Task: estimate the LAK on r²SCAN geometries result for an O atom (bonded to 2 In and 2 Zn; 2.94 Å from the defect) at interstitial H (charge +1; as a hydroxyl; nearest metals Zn at 2.2 Å, Zn at 2.3 Å, In at 2.7 Å, In at 2.8 Å and Zn at 2.9 Å) in a-InZnO (In:Zn = 1:3) (remark: such values missed their lab check; a learned potential made the glass; the sign means little, as η is near 1).
Answer: quadrupole coupling C_Q of ¹⁷O 1.51 MHz

Task: estimate the PBEsol (partly with r²SCAN force constants) + T-matrix and Boltzmann transport result for Ni_Al in α-Al2O3 (#167) (defect density 1e20 cm-3, -1 charge state, 2 unpaired spins, 300 K, BTE-RTA, electron-phonon scattering not included) (remark: the same calculation in r2SCAN missed its lab check on dopants that give free carriers; the defect's scattering is probably a little low; leaves out scattering by the defect's spin or reorientation).
Answer: phonon frequency (below which 50% of the heat is carried) 4.3 THz and phonon mean free path (below which 50% of the heat is carried) 51 nm

Q: What does RPBE//rev-vdW-DF2 give for C2H5 on the N/Ti-terminated (100) surface of TiN (remark: the same calculation in rev-vdW-DF2 missed its lab check)?
A: The formation energy (against CH4(g) and H2(g)) is 1.89 eV.

Task: estimate the HSE06 (partly with r²SCAN force constants) + T-matrix and Boltzmann transport result for interstitial As in beta-Si3N4 (P63/m) (charge +2, 1 unpaired electron, no free-carrier scattering, averaged over directions) (remark: the same calculation in r2SCAN missed its lab check on dopants that give free carriers; the defect's scattering is probably a little low; leaves out scattering by the defect's spin or reorientation; this method makes the pure crystal's conductivity far too high; a defect's relative effect may be much too large; rough, as an atom is too loosely held to be harmonic).
Answer: threshold defect concentration (lowering the lattice thermal conductivity at 300 K by 10%) 1.2e+19 cm⁻³ and threshold defect concentration (lowering the lattice thermal conductivity at 300 K by 50%) 1.6e+20 cm⁻³

Q: What does ωB97M-V/SMD//B3LYP-D4 with 12 explicit outer waters plus a DLPNO-CCSD(T) correction found without them give for the aqueous complexation reaction [Si(C2O4)(OH)4]²⁻ + C2H2O4 = [Si(C2O4)2(OH)2]²⁻ + 2 H2O (ligand, in any protonation state: oxalate) (remark: not checked against measurements, and ωB97M-V/SMD's mean absolute error on binding constants is 1.8 log units)?
A: The log10 of the equilibrium constant at 25 °C is 12.7.

Q: What does RPBE ΔSCF on r²SCAN+rVV10 geometries give for a Cl atom (bonded to Si, and to Ru of the surface; one of 3 alike) of intact adsorbed SiHCl3 on bare Ru(0001) (coverage 0.99 per nm²) (remark: its lab check passed, but had no case like this; at best metastable, as a reacted form is lower)?
A: The core-level Cl 2p3/2 binding energy (from the Fermi level, calibrated to one measured line) is 200.65 eV.

Task: estimate the one-shot HSE06 on r²SCAN+rVV10 orbitals and geometries result for a freestanding (111)-oriented ZrO2 thin film 5 cation layers thick, cut from the ferroelectric orthorhombic Pca2_1 phase (polar axis along c, 3 H2O adsorbed on each surface per 46 Å² cell) (remark: the same calculation in r2SCAN+rVV10 missed its lab check; includes the effect of the field from its faces' net charge).
Answer: energy change from the bare film (per H2O taken up, negative if favorable) -1.096 eV

Task: estimate the PBEsol (partly with r²SCAN force constants) + T-matrix and Boltzmann transport result for O_As in zinc blende AlAs (#216) (charge state -1, off-center O, free-carrier scattering neglected, defect concentration 1×10²⁰ cm⁻³, 300 K, RTA) (remark: the same calculation in r2SCAN missed its lab check on dopants that give free carriers; the defect's scattering is probably a little low).
Answer: phonon frequency (below which 50% of the heat is carried) 1.4 THz and phonon mean free path (below which 50% of the heat is carried) 380 nm